{"compound": "HfRu₂Si₂", "space_group": "I4/mmm", "system": "germanium-on-silicon substitution, 1 of 10 replaced", "method": "r²SCAN+SOC", "density of states N(E) averaged over approximately EF ± 0.4 eV [states/eV per atom]": 0.359}
{"compound": "delta1-molybdenum mononitride", "system": "scandium-on-molybdenum substitution, x_Sc = 5.56%", "method": "DFT (r2SCAN)", "density of states N(E) averaged over approximately EF ± 0.4 eV [states/eV per atom]": 0.514}
{"compound": "ScHf2Zr4Ti", "space_group": "P4/mmm", "system": "Pb substituting for Ti, 1 in 4", "method": "DFT (r2SCAN)", "density of states N(E) averaged over approximately EF ± 0.4 eV [states/eV per atom]": 1.343}
{"compound": "RhCoNi₄Al₆", "space_group": "Pmm2", "system": "neutral nickel vacancy (site 2 of 4), 24 atoms per supercell", "method": "DFT-PBEsol", "density of states N(E) averaged over approximately EF ± 0.4 eV [states/eV per atom]": 0.455, "DOS spin polarization near EF [%]": -0.52, "net spin magnetization integrated over the cell [μ_B]": 0.849, "largest local magnetic moment (spin contribution) [μ_B]": 0.373}
{"compound": "Ta3V2CN4", "space_group": "P-6m2", "method": "HSEsol+SOC", "density of states N(E) averaged over approximately EF ± 0.4 eV [states/eV per atom]": 0.289}
{"compound": "Ta4AlC3", "space_group": "P63/mmc", "system": "Fe substituting for Ta (3-fold site), 4.17% Fe", "method": "vdW-DF-cx", "density of states N(E) averaged over approximately EF ± 0.4 eV [states/eV per atom]": 0.298}
{"compound": "HfZr₂", "space_group": "P6̄2m", "method": "DFT (r2SCAN)", "density of states N(E) averaged over approximately EF ± 0.4 eV [states/eV per atom]": 0.949}
{"compound": "CaCuBN", "space_group": "P4/nmm", "system": "neutral copper vacancy, 32 atoms per supercell", "method": "MS1", "density of states N(E) averaged over approximately EF ± 0.4 eV [states/eV per atom]": 0.273}